Computed values

Task: estimate the MACE-MPA-0 (machine-learned potential) result for Pt3V2 (I4/mmm) (remark: without LO-TO splitting).
Answer: highest zone-center phonon frequency 266 cm-1

Task: estimate the PET-OMat-S (machine-learned potential) result for Ni3PtFe3 (I4mm) (remark: doubtful: it relaxed to a cell whose proportions differ from the given one's by over 8%; without LO-TO splitting).
Answer: highest zone-center phonon frequency 284 cm-1

Task: estimate the DFT (PBEsol) result for Ru4NbY3 (P4/mmm) (remark: without LO-TO splitting).
Answer: highest zone-center phonon frequency 257 cm-1

Q: What does PET-MAD-S 1.6+D3(BJ) (machine-learned potential) give for CaBaLi2P2 (P-3m1) (remark: without LO-TO splitting)?
A: The highest zone-center phonon frequency is 419 cm-1.

Task: estimate the vdW-DF-cx result for Al2Zn3Pd2 (C2/m) (remark: without LO-TO splitting).
Answer: highest zone-center phonon frequency 364 cm-1

Task: estimate the PET-OMat-S (machine-learned potential) result for MoWTi2C4 (R3m) (remark: without LO-TO splitting).
Answer: highest zone-center phonon frequency 692 cm-1

Q: What does EAM (force field) give for AlCu3Ti2 (P63/mmc) (remark: without LO-TO splitting)?
A: The highest zone-center phonon frequency is 386 cm-1.

Q: What does DFT (PBEsol) give for Fe2NiGa (I4/mmm) (remark: without LO-TO splitting)?
A: The highest zone-center phonon frequency is 302 cm-1.